| Formula | Case | Method | Remark | log₁₀(k/s⁻¹) for barrier crossing at 100 °C | log₁₀(k/s⁻¹) for barrier crossing at 200 °C | log₁₀(k/s⁻¹) for barrier crossing at 300 °C | log₁₀(k/s⁻¹) for barrier crossing at 400 °C |
|---|---|---|---|---|---|---|---|
| OH-terminated α-cristobalite SiO<sub>2</sub>(101) with 4.9 OH nm⁻² as single silanols | reaction O-H* + O-AlMe2* → (O)2AlMe* + CH4 (later ligand exchange; following O-H* + AlMe3 → O-AlMe2* + CH4; the grafted Al is bonded to one O and one OH of the surface), calculated in a cell of 1.63 square nanometers | transition-state theory on HSE06-D3(BJ)//r2SCAN+rVV10 | r2SCAN+rVV10 missed its lab check on barriers | 6.5 | 8.0 | 9.0 | 9.7 |